First-principles data

NaInSe2 (I-42d, #122) was studied in r2SCAN+rVV10, where its density equals 4.18 g/cm^3, its ΔE vs. competing phases equals 41 meV/atom and its E_coh per atom equals 3.27 eV atom⁻¹. Pd3P2S8 (P-3m1, #164) was studied in r2SCAN+rVV10, where its heat of formation equals -0.38 eV atom⁻¹. A (110) slab of full-Heusler Ni2NbGa was studied in r2SCAN, where its r²SCAN adsorption energy E_ads of molecularly adsorbed NH3 equals -1.35 eV. Within r2SCAN, a (103) slab of BiSc2O2 (I4/mmm, #139) is found to have a work function of 3.76 eV.